Calculated properties

1. Si, substitutional Ta (Ta_Si), charge -1, spin 1, about Td symmetry, nucleus: Si with 4 Si at 2.35 to 2.36 Å, 7.72 Å from the atom with the most spin, mean of 12 alike: PBEsol on HSE06 geometries atomic spin population (Voronoi partitioning) 0.003 electrons
2. 4H-SiC (space group P63mc), interstitial Ti, 4H polytype, charge +1, spin 3/2, about C3v symmetry, nucleus: C with 4 Si at 1.79 to 1.89 Å, 4.0 Å from the atom with the most spin, mean of 3 alike: r2SCAN on HSE06 geometries atomic spin population (Voronoi partitioning) 0.013 electrons
3. beta-Si3N4, Mg substituting for Si (Mg_Si), charge 0, spin 1, about Cs symmetry, nucleus: Si with 4 N at 1.72 to 1.74 Å, 1.74 Å from the atom with the most spin: DFT-HSE06 atomic spin population (Voronoi partitioning) 0.001 electrons, spin-up minus spin-down s occupation in the atom's PAW sphere -0.003 electrons, spin-up minus spin-down p occupation in the atom's PAW sphere -0.007 electrons, d-orbital spin population in the atom's PAW sphere 0.006 electrons
4. monoclinic HfO2 (space group P21/c), Al-H pair (Al_Hf–H_i), charge +1, spin 1/2, about C1 symmetry, nucleus: Hf with 7 O at 2.01 to 2.29 Å, 2.13 Å from the atom with the most spin: r2SCAN on HSE06 geometries (remark: a lower, rearranged state exists) atomic spin population (Voronoi partitioning) -0.013 electrons